Simulation summary

rev-vdW-DF2 predicts that SiH$_{4}$* on F-precovered Rh(111), 11.9 F nm⁻² (1.01 nm² of surface per periodic cell) (remark: it may split as it lands) has a shortest adsorbate-to-substrate H–Rh bond distance of 1.71 Å and a longest Si–H bond in the adsorbed species of 1.60 Å.
a collision-limit estimate on r2SCAN-D4//PBE0-D3(BJ) predicts that the gas-phase reaction Mo(CO)5(NCMe) → Mo(CO)5 + MeCN (NCMe: acetonitrile) (remark: not checked against measurements) has a log10 of the upper limit to the high-pressure-limit rate constant (s⁻¹) at 200 °C of 3.4, a log10 of the upper limit to the high-pressure-limit rate constant (s⁻¹) at 300 °C of 5.9 and a log10 of the upper limit to the high-pressure-limit rate constant (s⁻¹) at 400 °C of 7.7.
RPBE//rev-vdW-DF2 gives adsorbed NO on Hf/N-terminated HfN(100) (remark: the same calculation in rev-vdW-DF2 missed its lab check on binding energies) a Gibbs free energy change on adsorption (harmonic) at 200 °C and 10 Pa of -1.14 eV, a Gibbs free energy change on adsorption (harmonic) at 300 °C and 10 Pa of -0.89 eV and a Gibbs free energy change on adsorption (harmonic) at 400 °C and 10 Pa of -0.63 eV.
one-shot HSE06 on r2SCAN+rVV10 orbitals and geometries gives a polar o-phase (Pca21) HfO$_{2}$ (100) film with 6 layers of metal ions and vacuum on both sides (polar axis c, 1×2 cell, bare, doped with 1 Ta for Hf and 1 N for O per 51 Å² cell, dopants in the middle layers) (remark: not checked against measurements; the doped film is only metastable; the k-mesh can miss a band edge) an ionisation energy I measured to the upper of the slab's two vacuum levels of 8.40 eV, an IP (surface with the lower vacuum level) of 8.36 eV, an E$_{vac}$ − E$_{CBM}$ at the surface with the higher vacuum level of 3.24 eV, an electron affinity of the surface with the lower vacuum level of 3.21 eV and a theoretical bandgap energy (counting any surface states) of 5.16 eV.